First-principles data

Calculations on AgAt (space group F-43m) with Boltzmann transport with scattering in proportion to the density of states (r2SCAN's bands fitted to HSE06's, with spin-orbit coupling) yield a Seebeck coefficient with 10²⁰ holes per cm³ at 300 K, with scattering in proportion to the density of states of 71 μV/K.